Computed values

According to r2SCAN + Landauer transport, Zn at the Σ3 (112)[1-10] symmetric tilt grain boundary in fcc Rh (substituting for Rh, 2.83 solute atoms per nm²) (remark: this method missed its lab check on pure metals' clean boundaries; may not be converged) has a Δγ_GB (specific resistance change from the clean GB) of 0.114 fΩ m², a resistance-area product of 0.482 fΩ m², a ⟨R⟩, average electron reflection probability of 52.6 % and an area-normalized Landauer conductance of 1.093 ×10¹⁵ S/m².

According to r2SCAN + Landauer transport, Ta at the Σ27 (115)[1-10] symmetric tilt grain boundary in fcc Cu (substituting for Cu, 3.01 solute atoms per nm²) (remark: this method missed its lab check on pure metals' clean boundaries; may depend on the cell's size; may not be converged) has a Δγ_GB (specific resistance change from the clean GB) of 0.334 fΩ m², a resistance-area product of 0.455 fΩ m², a ⟨R⟩, average electron reflection probability of 33.9 % and an area-normalized Landauer conductance of 0.7459 ×10¹⁵ S/m².

According to r2SCAN + Landauer transport, the carbon-containing Σ = 13 (510)[001] symmetrical tilt boundary in body-centred cubic W (interstitial, 3.91 solute atoms per nm²) (remark: this method missed its lab check on pure metals' clean boundaries; may not be converged) has a Δγ_GB (specific resistance change from the clean GB) of 0.693 fΩ m², a resistance-area product of 1.48 fΩ m², a ⟨R⟩, average electron reflection probability of 56.5 % and an area-normalized Landauer conductance of 0.3818 ×10¹⁵ S/m².